Computed values

formula; case; functional; remark; result
a-La2O3; reaction La-O + NH3 → La-NH2 + H-O of one molecule with one La-O bond, at one 2.55 Å bond picked for a low transition state, with the attacked La bonded to 6 O, and the leaving O to 4 La at angles of 89°, 94° and 122° to the bond; r²SCAN on r²SCAN+rVV10 geometries; "barely checked against measurements; a learned potential made the glass; other bonds change too; probably about 0.2 eV too low, to judge by coupled cluster on molecules; the search is unsure in glasses with a metal; next to no barrier is left with zero-point energy; the attacked bond doesn't fully break"; E_a (from the molecule's lowest state next to the bond) 0.09 eV
OH-terminated SiO2(101) (α-cristobalite, single silanols, 4.9 OH nm⁻²); "etch step (*O)SiCl3 + HF(g) → *OH + SiCl3F(g) (HF breaking the last Si-O back bond; once the site has reacted with 2 HCl), 1.63 nm² cell"; HSE06-D3(BJ)//r²SCAN+rVV10 with a CCSD(T) cluster correction; r2SCAN+rVV10 missed its lab check on barriers; "energy barrier from the adsorbed reactants to the transition state 1.84 eV; transition-state energy minus the sum of the isolated reactant energies 1.26 eV; reverse barrier from the adsorbed products 1.47 eV"
β-Si3N4(0001) with surface group densities of 6.0 nm⁻² for NH2 and 6.0 nm⁻² for NH; etch step (*N)2(*NH)Si(OH) + H2O(g) + NH3(g) → (*N)2Si(OH)2···*NH2 + NH3(g) (H2O adding across the Si-N back bond (to *NH), with NH3 as the proton's relay), 1.50 nm² cell; HSE06-D3(BJ)//r²SCAN+rVV10; "r2SCAN+rVV10 missed its lab check on barriers; a higher saddle may lie on the way; a lower path may exist; the saddle covers only a later part of the step"; "energy barrier from the adsorbed reactants to the transition state 2.75 eV; transition-state energy minus the sum of the isolated reactant energies 1.83 eV"
otherwise H-passivated Ge(110) surface; reaction SiF4(g) → SiF3* + F* (dissociative adsorption) at two bonded surface atoms (bare Ge and bare Ge), 1.36 nm² cell; HSE06-D3(BJ)//r²SCAN+rVV10; "r2SCAN+rVV10 missed its lab check on barriers; a higher saddle may lie on the way"; "activation barrier from the adsorbed state 0.80 eV; ΔE‡ measured from the infinitely separated reactants 0.52 eV; barrier for the reverse reaction 1.15 eV; energetic span of the reaction path (largest rise from any state to a later one) 0.80 eV"
sixfold-coordinated site on the α-AlF3 (01-12) surface; ligand transfer F* + SiCl(CH3)3 → Cl* + SiF(CH3)3, which hands Cl to a top Al atom (originally bonded to 6 F), 1.92 nm² cell; ωB97M-V//r²SCAN+rVV10; "r2SCAN+rVV10 missed its lab check on barriers; a higher saddle may lie on the way; a lower path may exist; the barrier may be largely the molecule's release from another site"; "intrinsic activation energy (relative to the adsorbed reactant) 1.88 eV; relative energy of the transition state, with the separated reactants as zero 0.75 eV; reverse barrier from the adsorbed products 1.57 eV"
otherwise H-covered 3C-SiC(001)-2×1; "reaction NH2* → NH* + H* (decomposition of an adsorbed fragment; the group's H moves to a surface Si atom that is bonded to its site) at the two atoms of one dimer (Si-NH2 and bare Si), 1.52 nm² cell"; rev-vdW-DF2//r²SCAN+rVV10; "r2SCAN+rVV10 missed its lab check on barriers; the reference surface relaxed to a lower form"; E_a 2.30 eV
H-terminated Si(110) (one H per surface Si atom); etch step (*Si)(*SiH)2SiH → the surface without it + SiH2(g) (SiH2 leaving, with its neighbour's H), 1.25 nm² cell; r²SCAN+rVV10; "this method missed its lab check on barriers; a spin crossing wasn't calculated; a structure isn't fully relaxed; for the first to leave a perfect terrace; the products lie above the transition state; the saddle covers only part of the step"; E_a 2.91 eV
α-phase Al2O3(0001) surface after hydroxylation, with an areal density of bridging OH of 15.3 nm⁻²; "reaction O-H* + (O)2HfCl2* → (O)3HfCl* + HCl (later ligand exchange; following O-H* + HfCl4 → O-HfCl3* + HCl and then O-H* + O-HfCl3* → (O)2HfCl2* + HCl; the grafted Hf is bonded to two O and one OH of the surface), 1.37 nm² cell"; RPBE//r²SCAN+rVV10; "r2SCAN+rVV10 missed its lab check on barriers; a lower path may exist; may be largely strain; the saddle may be that of another motion"; "E_a 1.62 eV; reverse barrier from an intermediate 0.08 eV"
bare monoclinic ZrO2(-111); reaction Ti(NMe2)4 → Ti(NMe2)3* + NMe2* (dissociative adsorption), 1.33 nm² cell; r²SCAN+rVV10; "this method missed its lab check on barriers; a higher saddle may lie on the way"; "E_a (from the adsorbed state) 0.82 eV; energy of the activated complex with the isolated reactants taken as zero -2.22 eV; activation energy of the backward reaction 0.03 eV; overall reaction barrier, taken as the largest uphill energy difference from any earlier to any later state 0.82 eV"
MgCl2 (10-14) surface; ligand transfer Cl* + Si(CH3)3(NMe2) → NMe2* + SiCl(CH3)3, which hands NMe2 to a top Mg atom (originally bonded to 5 Cl), 1.56 nm² cell; r²SCAN+rVV10; this method missed its lab check on barriers; "intrinsic activation energy (relative to the adsorbed reactant) 2.34 eV; relative energy of the transition state, with the separated reactants as zero 1.28 eV; reverse barrier from the adsorbed products 0.17 eV"
bare Ti(0001); reaction AlMe3 → AlMe2* + Me* (dissociative adsorption), 1.19 nm² cell; r²SCAN+rVV10; "this method missed its lab check on barriers; r2SCAN+rVV10's magnetism here may be an artefact"; "activation barrier from the adsorbed state 0.10 eV; ΔE‡ measured from the infinitely separated reactants -2.28 eV"
otherwise clean GaP(001)-2×4 with mixed dimers; "reaction AsH3(g) + Cl* → AsH2* + HCl(g) (exchange with a surface group; the molecule's H atom bonds to the surface group's Cl atom, and the rest of the molecule stays on the surface) at a surface Ga atom, a neighbouring P bears H, 2.36 nm² cell"; HSE06-D3(BJ)//r²SCAN+rVV10; "not checked against measurements; the barrier may be largely the molecule's release from another site"; "E_a (from the adsorbed state) 1.27 eV; energy of the activated complex with the isolated reactants taken as zero 0.26 eV; reverse barrier (from the adsorbed state) 1.36 eV; overall kinetic barrier (largest E_later − E_earlier over all pairs of states, counting desorption) 1.57 eV"
unmodified (10-10) surface of B4-type (wurtzite) ZnO; ligand transfer O* + PF5 → O-PF4* + F*, which hands F to a top Zn atom (originally bonded to 3 O), 1.34 nm² cell; ωB97M-V//r²SCAN+rVV10; not checked against measurements; "intrinsic activation energy (relative to the adsorbed reactant) 0.48 eV; relative energy of the transition state, with the separated reactants as zero -1.66 eV; reverse activation barrier, E_a,rev 0.38 eV"
fluorinated β-Ga2O3(010), θ(F) = 11.6 nm⁻²; ligand transfer F* + SiF3Cl → Cl* + SiF4, which hands Cl to a top Ga atom (originally bonded to 3 F and 2 O), 1.37 nm² cell; RPBE//r²SCAN+rVV10; "r2SCAN+rVV10 missed its lab check on barriers; the barrier may be largely the molecule's release from another site; the surface is metastable, as it has a lower form"; "intrinsic activation energy (relative to the adsorbed reactant) 0.52 eV; relative energy of the transition state, with the separated reactants as zero 0.96 eV; reverse barrier from the adsorbed products 0.24 eV"
bare W(110) surface; "reaction TiCl3* → TiCl2* + Cl* (further dissociation; following TiCl4 → TiCl3* + Cl*; the grafted Ti is bonded to four W of the surface), 1.13 nm² cell"; r²SCAN+rVV10; "not checked against measurements; no saddle was found; the starting surface has a lower form"; "E_a (relative to the path's starting point) 0.00 eV; energetic span of the reaction path (largest rise from any state to a later one) 0.05 eV"
bare TiO2 anatase (101); "reaction Ti(NMe2)3* → Ti(NMe2)2* + NMe2* (further dissociation; following Ti(NMe2)4 → Ti(NMe2)3* + NMe2*; the grafted Ti is bonded to three O of the surface), 1.16 nm² cell"; HSE06-D3(BJ)//r²SCAN+rVV10; not checked against measurements; "E_a 1.56 eV; activation energy of the backward reaction 0.34 eV"